Simulation summary

Co₅Fe₇Ni₂ [P2/m] was studied in EAM (force field) (remark: without LO-TO splitting), where its highest-frequency Γ mode without LO–TO splitting equals 305 cm^-1.
AsBrCaCd [P-6m2] was studied in MACE-MPA-0 (machine-learned potential) (remark: without LO-TO splitting), where its highest-frequency Γ mode without LO–TO splitting equals 214 cm^-1.
Within DFT-PBE, cristobalite-type boron phosphate (biaxial ε_∥ = -1%, (001) plane) (remark: without LO-TO splitting) is found to have a highest-frequency Γ mode without LO–TO splitting of 1086 cm^-1.
Within DFT-PBE, BiCuF₄ [Cmmm] (remark: without LO-TO splitting) is found to have a highest-frequency Γ mode without LO–TO splitting of 384 cm^-1.
Within DFT-PBEsol, N₂ScY [P3m1] (in the ScInN₂ lattice) (remark: without LO-TO splitting) is found to have a highest-frequency Γ mode without LO–TO splitting of 592 cm^-1.
GeMgO₂ [P3m1] was studied in CHGNet 0.3.0 (machine-learned potential) (remark: without LO-TO splitting), where its highest-frequency Γ mode without LO–TO splitting equals 563 cm^-1.
Al₃As₇Ga₄ [R3m] was studied in PET-OMat-S (machine-learned potential) (remark: without LO-TO splitting), where its highest-frequency Γ mode without LO–TO splitting equals 365 cm^-1.
antiperovskite La3InN [Pm-3m] (at 1 GPa) was studied in DFT-PBE (remark: without LO-TO splitting), where its highest-frequency Γ mode without LO–TO splitting equals 301 cm^-1.
Within PET-MAD-S 1.6 (machine-learned potential), In2B2PBi3 [Pmm2] (remark: doubtful: it relaxed to a cell whose proportions differ from the given one's by over 8%; without LO-TO splitting) is found to have a highest-frequency Γ mode without LO–TO splitting of 720 cm^-1.
Ca₂O₆PbSn [Pmm2] was studied in MACE-MPA-0 (machine-learned potential) (remark: without LO-TO splitting), where its highest-frequency Γ mode without LO–TO splitting equals 636 cm^-1.
Within DFT-PBE, Ga2AlSbAs2 [P3m1] (-1% uniaxial strain along [11-20]) (remark: without LO-TO splitting) is found to have a highest-frequency Γ mode without LO–TO splitting of 355 cm^-1.
Within DFT-PBE, FH₂Sc [P4/mmm] (remark: without LO-TO splitting) is found to have a highest-frequency Γ mode without LO–TO splitting of 1463 cm^-1.